First-principles data

Crystal & Symmetry & System & Functional & Remark & Result \\
\hline
hexagonal Al1 Ga1 Sr1 & P-6m2 & neutral vacant Sr site, 24-atom cell & DFT (PBEsol) & - & average outward displacement of the defect's nearest neighbors -0.010 Å; largest displacement magnitude among host-lattice atoms 0.105 Å \\
trigonal ordered WS$_{0.5}$Se$_{1.5}$ & P3m1 & neutral vacant Se site (site 2 of 3), 24-atom cell, from the pure elements & DFT (PBE) & doubtful: it includes the strain energy of another functional's geometry & formation enthalpy 2.61 eV \\
tetragonal ordered Ga$_{0.6}$Al$_{0.4}$N & I-4m2 & Si-for-Ga substitution (site 2 of 2), 1 in 15 & DFT-LDA & doubtful: it includes the strain energy of another functional's geometry & substitution energy E$_{sub}$ 0.06 eV \\
monoclinic ordered W$_{0.4}$Mo$_{0.6}$ & C2/m & (1 0 0) face, 6.4 Å film & DFT (PBEsol) & - & average nearest-neighbor distance 2.603 Å; distance between the top and bottom atomic planes of the slab 4.839 Å; smallest interatomic separation 2.558 Å \\
cubic ordered Al$_{0.25}$In$_{0.75}$N & P-43m & - & PBE+D2 & - & ΔE$_{mix}$ vs. F-43m InN and F-43m AlN 37.78 meV/atom \\
hexagonal As1 Sr1 & P-62m & (10-10) face, 7.1 Å film & DFT (PBE) & doubtful & DOS within ~0.2 eV of E$_{F}$ 0.392 states/eV per atom \\
Au5Sb & R32 & - & PBE+D3(BJ) & doubtful & DOS within ~0.4 eV of E$_{F}$ 0.288 states/eV per atom \\
hexagonal Nb1 Se1 Te1 & P6$_{3}$mc & 2D form, 1 layer & rev-vdW-DF2 & doubtful & work function φ 5.41 eV \\